Simulation summary

| formula | space group | case | method | remark | result |
|---|---|---|---|---|---|
| TaAl | Pm-3m | - | optB88-vdW | - | volume per atom 16.8 Å³ per atom |
| BaRh3Ni2 | P6/mmm | - | SG4 | - | volume per atom 16.3 Å³ per atom |
| Ba3Zn2Ge2 | Immm | - | PET-MAD-S 1.6 (machine-learned potential) | - | incompressibility 34 GPa |
| Nb4O5 | P4_2/nmc | +2.4% biaxial strain in the (100) plane, other dimensions held | MS2 | - | N(E) within ~0.4 eV of E_F 0.348 states/eV per atom |
| Ba2CN2Cl2 | C2/m | - | HSE06+BSE | - | binding energy E_bind of the lowest momentum-direct exciton 1.514 eV; lowest optically allowed excitonic transition energy 4.462 eV; refractive index at λ = 589 nm from the Bethe–Salpeter equation 1.907 |
| MnTcF6 | Fm-3m | spins ferromagnetic | PBEsol+U | - | largest local magnetic moment (spin contribution) 4.224 μB |
| CoV | Pm-3m | -1% uniaxial strain along [110] | OFR2 | - | volume per atom 11.8 Å³ per atom |
| MoFe4Au | F-43m | -2% biaxial strain in the (001) plane | DFT-r2SCAN | doubtful | net magnetization 1.33 μ_B/atom |
| Mg3Zn3SeTe5 | P3m1 | - | DFT-PBEsol | - | ΔE_f -0.61 eV/atom |
| C17H15NS4 | P1 | - | r2SCAN+D3(BJ) | - | mass density 1.469 g cm⁻³; ⟨d_NN⟩ 1.191 Å; length of lattice vector a 7.045 Å; b lattice parameter 7.971 Å; lattice constant c 8.074 Å; S-site bond distance averaged over the first neighbor shell 1.582 Å |
| K2ZrTiO6 | Cm | - | DFT-HSE06 | - | CBM effective mass 1.49 mₑ |
| Ca6Bi2O | Fm-3m | - | DFT-PBEsol | - | incompressibility 37 GPa |
| K2PdHg2Cl8 | C2/m | +1.5% biaxial strain in the (100) plane | GLLB-SC | doubtful | CBM effective mass 2.51 mₑ |
| Ag2GeS3 | Cc | - | DFT-PBEsol | doubtful: the gap is so narrow that the bands may be inverted | CBM effective mass 0.08 mₑ |
| La4SbP2Se | P2/m | on the lattice of La4AsP2Se | AM05 | - | N(E) within ~0.2 eV of E_F 0.310 states/eV per atom |
| Sc3Ni2Cu | P-3m1 | -2.4% biaxial strain in the (0001) plane, other dimensions held | PET-OMAD-S (machine-learned potential) | - | E_strain 14.94 meV per atom; mean in-plane normal stress in the tension-positive convention -6.737 GPa |